Calculated properties

dilithium oxide (Fm-3m, cubic), (001) plane strained biaxially by -2% by GLLB-SC => calculated smallest direct gap 9.501 eV
TiSi<sub>3</sub>C<sub>4</sub> (P-4m2, tetragonal), (001) plane strained biaxially by +1% by HSEsol => calculated smallest direct gap 2.231 eV